ordered AgTe0.5SeS0.5 [No. 9], negative charge carriers (e⁻) | HSE06+SOC | thermoelectric power at 900 K and a carrier density of 1e+18 cm⁻³: -673 μV/K | thermoelectric power at 900 K and a carrier density of 1e+19 cm⁻³: -486 μV/K | thermoelectric power at 900 K and a carrier density of 1e+20 cm⁻³: -293 μV/K | thermoelectric power at 900 K and a carrier density of 1e+21 cm⁻³: -121 μV/K
LaCuSi [No. 194], negative charge carriers (e⁻) | HSE06+SOC | thermoelectric power at 900 K and a carrier density of 1e+18 cm⁻³: -31 μV/K | thermoelectric power at 900 K and a carrier density of 1e+19 cm⁻³: -31 μV/K | thermoelectric power at 900 K and a carrier density of 1e+20 cm⁻³: -32 μV/K | thermoelectric power at 900 K and a carrier density of 1e+21 cm⁻³: -36 μV/K
Sr3Hf2O7 [No. 68], hole transport | r²SCAN+SOC | thermoelectric power at 900 K and a carrier density of 1e+18 cm⁻³: 836 μV/K | thermoelectric power at 900 K and a carrier density of 1e+19 cm⁻³: 638 μV/K | thermoelectric power at 900 K and a carrier density of 1e+20 cm⁻³: 441 μV/K | thermoelectric power at 900 K and a carrier density of 1e+21 cm⁻³: 249 μV/K
Ba2Bi2O5 [No. 123], hole transport | r²SCAN+SOC (remark: The undoped crystal's own electrons and holes change the coefficient by 10 μV/K or more up to 10²⁰ per cm³ at 300 K, up to 10²⁰ at 600 K and up to 10²⁰ at 900 K, and the second set's often at heavier doping and lower temperature too. Those values, of which some even have their sign reversed, hang on the overlap, and on giving electrons and holes the same relaxation time. r2SCAN can close a real gap. HSE06 gives these bands no gap) | thermoelectric power at 900 K and a carrier density of 1e+18 cm⁻³: -33 μV/K | thermoelectric power at 900 K and a carrier density of 1e+19 cm⁻³: -33 μV/K | thermoelectric power at 900 K and a carrier density of 1e+20 cm⁻³: -27 μV/K | thermoelectric power at 900 K and a carrier density of 1e+21 cm⁻³: 31 μV/K
C10H14CuIS2 [No. 12], hole transport | r²SCAN+SOC (remark: The holes are so heavy that they may hop rather than move in bands, which the calculation assumes) | thermoelectric power at 900 K and a carrier density of 1e+18 cm⁻³: 757 μV/K | thermoelectric power at 900 K and a carrier density of 1e+19 cm⁻³: 559 μV/K | thermoelectric power at 900 K and a carrier density of 1e+20 cm⁻³: 360 μV/K | thermoelectric power at 900 K and a carrier density of 1e+21 cm⁻³: 160 μV/K
AgBiF4 [No. 123], hole transport | r²SCAN+SOC (remark: The holes are so heavy that they may hop rather than move in bands, which the calculation assumes) | thermoelectric power at 900 K and a carrier density of 1e+18 cm⁻³: 900 μV/K | thermoelectric power at 900 K and a carrier density of 1e+19 cm⁻³: 702 μV/K | thermoelectric power at 900 K and a carrier density of 1e+20 cm⁻³: 504 μV/K | thermoelectric power at 900 K and a carrier density of 1e+21 cm⁻³: 305 μV/K
lanthanum ditelluride [No. 28], hole transport | HSE06+SOC | thermoelectric power at 900 K and a carrier density of 1e+18 cm⁻³: 94 μV/K | thermoelectric power at 900 K and a carrier density of 1e+19 cm⁻³: 97 μV/K | thermoelectric power at 900 K and a carrier density of 1e+20 cm⁻³: 114 μV/K | thermoelectric power at 900 K and a carrier density of 1e+21 cm⁻³: 38 μV/K
molybdic anhydride [No. 63], negative charge carriers (e⁻) | HSE06+SOC | thermoelectric power at 900 K and a carrier density of 1e+18 cm⁻³: -716 μV/K | thermoelectric power at 900 K and a carrier density of 1e+19 cm⁻³: -518 μV/K | thermoelectric power at 900 K and a carrier density of 1e+20 cm⁻³: -321 μV/K | thermoelectric power at 900 K and a carrier density of 1e+21 cm⁻³: -130 μV/K
C3A [No. 139], hole transport | r²SCAN+SOC | thermoelectric power at 900 K and a carrier density of 1e+18 cm⁻³: 670 μV/K | thermoelectric power at 900 K and a carrier density of 1e+19 cm⁻³: 472 μV/K | thermoelectric power at 900 K and a carrier density of 1e+20 cm⁻³: 277 μV/K | thermoelectric power at 900 K and a carrier density of 1e+21 cm⁻³: 114 μV/K
Zn4B6O12Se [No. 217], hole transport | r²SCAN+SOC | thermoelectric power at 900 K and a carrier density of 1e+18 cm⁻³: 874 μV/K | thermoelectric power at 900 K and a carrier density of 1e+19 cm⁻³: 676 μV/K | thermoelectric power at 900 K and a carrier density of 1e+20 cm⁻³: 477 μV/K | thermoelectric power at 900 K and a carrier density of 1e+21 cm⁻³: 280 μV/K
Ba2SrUO6 [No. 14], negative charge carriers (e⁻) | r²SCAN+SOC (remark: The electrons are so heavy that they may hop rather than move in bands, which the calculation assumes) | thermoelectric power at 900 K and a carrier density of 1e+18 cm⁻³: -806 μV/K | thermoelectric power at 900 K and a carrier density of 1e+19 cm⁻³: -607 μV/K | thermoelectric power at 900 K and a carrier density of 1e+20 cm⁻³: -408 μV/K | thermoelectric power at 900 K and a carrier density of 1e+21 cm⁻³: -203 μV/K
dipotassium dodecahydrododecaborate [No. 202], negative charge carriers (e⁻) | r²SCAN+SOC | thermoelectric power at 900 K and a carrier density of 1e+18 cm⁻³: -564 μV/K | thermoelectric power at 900 K and a carrier density of 1e+19 cm⁻³: -367 μV/K | thermoelectric power at 900 K and a carrier density of 1e+20 cm⁻³: -181 μV/K
RbCdAuS2 [Pcca], holes | HSE06+SOC | thermoelectric power at 900 K and a carrier density of 1e+18 cm⁻³: 660 μV/K | thermoelectric power at 900 K and a carrier density of 1e+19 cm⁻³: 462 μV/K | thermoelectric power at 900 K and a carrier density of 1e+20 cm⁻³: 271 μV/K | thermoelectric power at 900 K and a carrier density of 1e+21 cm⁻³: 120 μV/K
Ba2PtHfO6 [Fm-3m], holes | HSE06+SOC | thermoelectric power at 900 K and a carrier density of 1e+18 cm⁻³: 813 μV/K | thermoelectric power at 900 K and a carrier density of 1e+19 cm⁻³: 614 μV/K | thermoelectric power at 900 K and a carrier density of 1e+20 cm⁻³: 416 μV/K | thermoelectric power at 900 K and a carrier density of 1e+21 cm⁻³: 219 μV/K
Hg2GeSe4 [No. 82], negative charge carriers (e⁻) | r²SCAN+SOC (remark: The undoped crystal's own electrons and holes change the coefficient by 10 μV/K or more up to 10¹⁸ per cm³ at 900 K, and the second set's often at heavier doping and lower temperature too. Those values hang on the gap, and on giving electrons and holes the same relaxation time. r2SCAN usually makes a gap too narrow. HSE06 gives these bands a gap of 1.14 eV) | thermoelectric power at 900 K and a carrier density of 1e+18 cm⁻³: -333 μV/K | thermoelectric power at 900 K and a carrier density of 1e+19 cm⁻³: -178 μV/K | thermoelectric power at 900 K and a carrier density of 1e+20 cm⁻³: -75 μV/K
TlAlSe2 [No. 140], negative charge carriers (e⁻) | HSE06+SOC | thermoelectric power at 900 K and a carrier density of 1e+18 cm⁻³: -420 μV/K | thermoelectric power at 900 K and a carrier density of 1e+19 cm⁻³: -306 μV/K | thermoelectric power at 900 K and a carrier density of 1e+20 cm⁻³: -141 μV/K
CaGeN2 [I-42d], electrons | r²SCAN+SOC | thermoelectric power at 900 K and a carrier density of 1e+18 cm⁻³: -493 μV/K | thermoelectric power at 900 K and a carrier density of 1e+19 cm⁻³: -298 μV/K | thermoelectric power at 900 K and a carrier density of 1e+20 cm⁻³: -126 μV/K
Cu2MgTiSe4 [No. 121], negative charge carriers (e⁻) | r²SCAN+SOC (remark: The undoped crystal's own electrons and holes change the coefficient by 10 μV/K or more up to 10¹⁹ per cm³ at 900 K, and the second set's often at heavier doping and lower temperature too. Those values hang on the gap, and on giving electrons and holes the same relaxation time. r2SCAN usually makes a gap too narrow. HSE06 gives these bands a gap of 1.71 eV) | thermoelectric power at 900 K and a carrier density of 1e+18 cm⁻³: -164 μV/K | thermoelectric power at 900 K and a carrier density of 1e+19 cm⁻³: -467 μV/K | thermoelectric power at 900 K and a carrier density of 1e+20 cm⁻³: -330 μV/K | thermoelectric power at 900 K and a carrier density of 1e+21 cm⁻³: -156 μV/K
Au2SnF8 [No. 2], negative charge carriers (e⁻) | HSE06+SOC | thermoelectric power at 900 K and a carrier density of 1e+18 cm⁻³: -812 μV/K | thermoelectric power at 900 K and a carrier density of 1e+19 cm⁻³: -614 μV/K | thermoelectric power at 900 K and a carrier density of 1e+20 cm⁻³: -415 μV/K | thermoelectric power at 900 K and a carrier density of 1e+21 cm⁻³: -211 μV/K
K2Pt [No. 225], negative charge carriers (e⁻) | r²SCAN+SOC (remark: The undoped crystal's own electrons and holes change the coefficient by 10 μV/K or more up to 10¹⁸ per cm³ at 900 K, and the second set's often at heavier doping and lower temperature too. Those values hang on the gap, and on giving electrons and holes the same relaxation time. HSE06 gives these bands a gap of 1.79 eV) | thermoelectric power at 900 K and a carrier density of 1e+18 cm⁻³: -621 μV/K | thermoelectric power at 900 K and a carrier density of 1e+19 cm⁻³: -479 μV/K | thermoelectric power at 900 K and a carrier density of 1e+20 cm⁻³: -287 μV/K | thermoelectric power at 900 K and a carrier density of 1e+21 cm⁻³: -125 μV/K
ZrPdSi [No. 62], hole transport | r²SCAN+SOC (remark: The undoped crystal's own electrons and holes change the coefficient by 10 μV/K or more up to 10²¹ per cm³ at 300 K, up to 10²¹ at 600 K and up to 10²¹ at 900 K, and the second set's often at heavier doping and lower temperature too. Those values, of which some even have their sign reversed, hang on the overlap, and on giving electrons and holes the same relaxation time. HSE06 gives these bands no gap) | thermoelectric power at 900 K and a carrier density of 1e+18 cm⁻³: -17 μV/K | thermoelectric power at 900 K and a carrier density of 1e+19 cm⁻³: -16 μV/K | thermoelectric power at 900 K and a carrier density of 1e+20 cm⁻³: -8 μV/K | thermoelectric power at 900 K and a carrier density of 1e+21 cm⁻³: 53 μV/K
Cu2CdGeSe2S2 [No. 5], negative charge carriers (e⁻) | r²SCAN+SOC (remark: The undoped crystal's own electrons and holes change the coefficient by 10 μV/K or more up to 10¹⁸ per cm³ at 600 K and up to 10¹⁹ at 900 K, and the second set's often at heavier doping and lower temperature too. Those values hang on the gap, and on giving electrons and holes the same relaxation time. r2SCAN usually makes a gap too narrow. HSE06 gives these bands a gap of 1.18 eV) | thermoelectric power at 900 K and a carrier density of 1e+18 cm⁻³: -183 μV/K | thermoelectric power at 900 K and a carrier density of 1e+19 cm⁻³: -183 μV/K | thermoelectric power at 900 K and a carrier density of 1e+20 cm⁻³: -107 μV/K
Dion–Jacobson RbNdTa2O7 [No. 123], negative charge carriers (e⁻) | r²SCAN+SOC | thermoelectric power at 900 K and a carrier density of 1e+18 cm⁻³: -595 μV/K | thermoelectric power at 900 K and a carrier density of 1e+19 cm⁻³: -397 μV/K | thermoelectric power at 900 K and a carrier density of 1e+20 cm⁻³: -207 μV/K | thermoelectric power at 900 K and a carrier density of 1e+21 cm⁻³: -60 μV/K
lanthanum silver oxysulfide [No. 129], negative charge carriers (e⁻) | r²SCAN+SOC | thermoelectric power at 900 K and a carrier density of 1e+18 cm⁻³: -524 μV/K | thermoelectric power at 900 K and a carrier density of 1e+19 cm⁻³: -328 μV/K | thermoelectric power at 900 K and a carrier density of 1e+20 cm⁻³: -151 μV/K | thermoelectric power at 900 K and a carrier density of 1e+21 cm⁻³: -36 μV/K